Calculated properties

Q: What does r²SCAN+U give for monoclinic La2CuIrO6 (C2/m, monoclinic)?
A: The formation energy from the elements is -2.37 eV per atom.

Q: What does r²SCAN give for cubic MgHfRhIr (F-43m, cubic)?
A: The volume is 15.9 A^3/atom.

Q: What does r²SCAN+U+rVV10 give for Cs2MoI5Br (I4mm)?
A: The magnitude of C_Q(Mo) is 2.33 MHz, the max. NQR freq. (Mo) is 0.700 MHz, the bromine electric field gradient (V_zz) is 23.8 ×10²¹ V/m², the electric field gradient asymmetry η at the bromine nucleus is 0.00, the magnitude of C_Q(Br) is 178 MHz and the max. NQR freq. (Br) is 88.8 MHz.

Q: What does r²SCAN give for MnAl4 (Cm)?
A: The rigidity modulus is 67.6 GPa, the modulus of elasticity is 163 GPa, the ν is 0.21, the density ρ is 3.68 g/cm³, the bulk modulus B is 92.4 GPa and the universal elastic anisotropy (A_U) is 0.18.
Measurements on MnAl4 (phase not stated) find a density of 3.624 g/cm³ (X-ray).